Simulation summary

DFT (PBEsol) gives monoclinic Rh2Cu5 (001) in C2/c (film thickness 10.0 Å) an E_vac − E_F of 4.5 eV.
HSE06 hybrid DFT predicts that monoclinic CoPdNi (001) in C2/m (film thickness 10.1 Å) has an E_vac − E_F of 4.1 eV.